When Al on Hf's site next to Zr on Hf's site in monoclinic HfO2 (space group P21/c) (charge 0, spin 1/2, about C1 symmetry, nucleus: O with 1 Al at 1.85 Å and 2 Hf at 2.04 to 2.13 Å, 2.65 Å from the atom with the most spin) is calculated with HSE06 (remark: a lower, rearranged state exists), the net p spin on the atom (in its PAW sphere) is 0.030 electrons.